Computed values

When cubic PtCo4Nb (No. 216) (+1.5% biaxial strain in the (001) plane) is calculated with PET-OMat-S (machine-learned potential), the strain-induced change in total energy is 5.573 meV atom⁻¹ and the mean in-plane normal stress in the tension-positive convention is 4.609 GPa.
When orthorhombic In2Au5Cu (No. 25) (+2% biaxial strain in the (010) plane) is calculated with PBEsol, the strain-induced change in total energy is 3.597 meV atom⁻¹ and the mean in-plane normal stress in the tension-positive convention is 1.593 GPa.
When VCr2Mn3 (P4/mmm) (+2.25% shear strain between [001] and [110]) is calculated with MACE-MPA-0 (machine-learned potential), the strain-induced change in total energy is 1.532 meV atom⁻¹ and the shear stress component is 1.853 GPa.
When HgZn4S3Se2 (Imm2) (-2.4% biaxial strain in the (100) plane) is calculated with Stillinger-Weber (force field), the strain-induced change in total energy is 9.843 meV atom⁻¹ and the mean in-plane normal stress in the tension-positive convention is -3.033 GPa.
We ran PBEsol on monoclinic ZnHg2Cd2Se3S2 (No. 8) (+1% biaxial strain in the (100) plane) and found that its strain-induced change in total energy is 1.153 meV atom⁻¹ and its mean in-plane normal stress in the tension-positive convention is 0.781 GPa.
We ran rev-vdW-DF2 on TiPt2S2Se4 (Cm) (+4.5% shear strain between [100] and [010]) and found that its strain-induced change in total energy is 5.715 meV atom⁻¹ and its shear stress component is 1.966 GPa.
When MoN (P63/mmc) (-1.5% biaxial strain in the (11-20) plane) is calculated with r²SCAN (remark: doubtful), the strain-induced change in total energy is 11.08 meV atom⁻¹.
We ran MACE-MPA-0 (machine-learned potential) on L12 Fe3Ge (+2% uniaxial strain along [001], other dimensions held) and found that its strain-induced change in total energy is 3.052 meV atom⁻¹ and its longitudinal stress in uniaxial tension (+) or compression (−) is 3.897 GPa.
When rhombohedral Ga2In3AsSb4 (No. 160) (+0.5% biaxial strain in the (0001) plane) is calculated with PET-OMAD-S (machine-learned potential), the strain-induced change in total energy is 0.426 meV atom⁻¹ and the mean in-plane normal stress in the tension-positive convention is 0.441 GPa.
We ran PET-OMAD-S (machine-learned potential) on rhombohedral BiCo2MgO6 (No. 146) (-3% biaxial strain in the (0001) plane, other dimensions held) and found that its strain-induced change in total energy is 29.56 meV atom⁻¹ and its mean in-plane normal stress in the tension-positive convention is -16.92 GPa.
When HfRuRhIn (P-43m) (-1.5% biaxial strain in the (111) plane) is calculated with r²SCAN, the strain-induced change in total energy is 9.586 meV atom⁻¹ and the mean in-plane normal stress in the tension-positive convention is -6.107 GPa.
When tetragonal Ni2La3S6 (No. 139) (+1.2% biaxial strain in the (001) plane) is calculated with PET-OMat-S (machine-learned potential), the strain-induced change in total energy is 2.998 meV atom⁻¹ and the mean in-plane normal stress in the tension-positive convention is 1.804 GPa.
We ran rigid-ion Morse (force field) on LiCrO2 (C2/m) (+1.5% biaxial strain in the (001) plane) (remark: doubtful: it relaxed to a cell whose proportions differ from the given one's by over 8%) and found that its strain-induced change in total energy is 4.850 meV atom⁻¹ and its mean in-plane normal stress in the tension-positive convention is 5.767 GPa.
We ran r²SCAN on trigonal Pb3SSe2 (No. 164) (+1.5% biaxial strain in the (0001) plane, other dimensions held) and found that its strain-induced change in total energy is 4.500 meV atom⁻¹ and its mean in-plane normal stress in the tension-positive convention is 1.688 GPa.
We ran r²SCAN on KTaO3 (Pm-3m) (+1% biaxial strain in the (110) plane, other dimensions held) and found that its strain-induced change in total energy is 3.564 meV atom⁻¹ and its mean in-plane normal stress in the tension-positive convention is 4.809 GPa.
When monoclinic C7H8N4Te (No. 4) (-1% biaxial strain in the (010) plane) is calculated with MACE-MPA-0+D3(BJ) (machine-learned potential), the strain-induced change in total energy is 0.182 meV atom⁻¹ and the mean in-plane normal stress in the tension-positive convention is -0.288 GPa.
When rhombohedral Hg3CdS4 (No. 160) (+2.4% uniaxial strain along [11-20], other dimensions held) is calculated with r²SCAN, the strain-induced change in total energy is 3.855 meV atom⁻¹ and the longitudinal stress in uniaxial tension (+) or compression (−) is 2.044 GPa.
We ran r²SCAN on orthorhombic Mo2W3 (No. 69) (+0.75% uniaxial strain along [001]) (remark: doubtful) and found that its strain-induced change in total energy is 1.013 meV atom⁻¹.
When trigonal Hf3Br2Cl4 (No. 156) (-0.75% biaxial strain in the (0001) plane) is calculated with PET-OMat-S+D3(BJ) (machine-learned potential), the strain-induced change in total energy is 1.070 meV atom⁻¹ and the mean in-plane normal stress in the tension-positive convention is -1.070 GPa.
When rhombohedral IrLa2Ba (No. 166) (-1% biaxial strain in the (0001) plane) is calculated with PET-OMat-S (machine-learned potential), the strain-induced change in total energy is 1.448 meV atom⁻¹ and the mean in-plane normal stress in the tension-positive convention is -0.571 GPa.
We ran SevenNet-0 (machine-learned potential) on orthorhombic TiSe (No. 62) (-3.6% biaxial strain in the (001) plane) and found that its strain-induced change in total energy is 18.30 meV atom⁻¹ and its mean in-plane normal stress in the tension-positive convention is -4.673 GPa.
When trigonal Zn2Au2Pb3P4 (No. 164) (+3.6% shear strain between [11-20] and [0001]) is calculated with PET-OMat-S (machine-learned potential), the strain-induced change in total energy is 2.275 meV atom⁻¹ and the shear stress component is 0.896 GPa.
We ran SevenNet-0 (machine-learned potential) on Zn3CuS4 (P-43m) (+3% uniaxial strain along [111]) and found that its strain-induced change in total energy is 5.309 meV atom⁻¹ and its longitudinal stress in uniaxial tension (+) or compression (−) is 2.867 GPa.
When Au4Ag2Cd3 (C2/m) (-2.4% biaxial strain in the (010) plane) is calculated with HSE06 (remark: doubtful: the k-mesh, or the interpolation on it, may be too coarse), the strain-induced change in total energy is 11.39 meV atom⁻¹ and the mean in-plane normal stress in the tension-positive convention is -2.746 GPa.
We ran PET-MAD-S 1.6 (machine-learned potential) on rhombohedral CdPb3Te4 (No. 166) (-1.2% biaxial strain in the (0001) plane) and found that its strain-induced change in total energy is 1.708 meV atom⁻¹ and its mean in-plane normal stress in the tension-positive convention is -0.689 GPa.
When tetragonal Ni5ZrSc4 (No. 123) (+3% shear strain between [001] and [100]) is calculated with PET-MAD-S 1.6 (machine-learned potential), the strain-induced change in total energy is 1.554 meV atom⁻¹ and the shear stress component is 1.082 GPa.
When orthorhombic Cr5Ta3 (No. 65) (-1.5% uniaxial strain along [010]) is calculated with PET-OMAD-S (machine-learned potential), the strain-induced change in total energy is 1.438 meV atom⁻¹ and the longitudinal stress in uniaxial tension (+) or compression (−) is -2.305 GPa.
When rhombohedral Zr3O (No. 167) (+3% biaxial strain in the (11-20) plane, other dimensions held) is calculated with SevenNet-0 (machine-learned potential), the strain-induced change in total energy is 20.37 meV atom⁻¹ and the mean in-plane normal stress in the tension-positive convention is 5.616 GPa.
We ran PET-MAD-S 1.6 (machine-learned potential) on monoclinic W5Mo4 (No. 12) (-3% biaxial strain in the (001) plane) and found that its strain-induced change in total energy is 37.35 meV atom⁻¹ and its mean in-plane normal stress in the tension-positive convention is -13.02 GPa.
When orthorhombic Mn6B2Si (No. 71) (-2.4% biaxial strain in the (100) plane) is calculated with MACE-MPA-0 (machine-learned potential), the strain-induced change in total energy is 13.08 meV atom⁻¹ and the mean in-plane normal stress in the tension-positive convention is -9.383 GPa.
When orthorhombic InPd2Pt3 (No. 70) (-2% biaxial strain in the (001) plane) is calculated with r²SCAN (remark: doubtful), the strain-induced change in total energy is 10.71 meV atom⁻¹.
When trigonal HfMgN2 (No. 156) (-1.5% biaxial strain in the (11-20) plane) is calculated with PET-MAD-S 1.6 (machine-learned potential), the strain-induced change in total energy is 6.875 meV atom⁻¹ and the mean in-plane normal stress in the tension-positive convention is -6.053 GPa.